DFT results

ScNi₂Zn₄ (space group I4/mmm) / r2SCAN / formation energy from the elements: -0.3 eV per atom
RbKNpO₄ (space group I4mm) / r2SCAN / formation energy from the elements: -2.7 eV per atom
Cs₃Na(CO₃)₂ (space group P3̄m1) / r2SCAN / formation energy from the elements: -1.8 eV per atom
Li₃PbMnO₆ (space group P1) / r2SCAN / formation energy from the elements: -1.6 eV per atom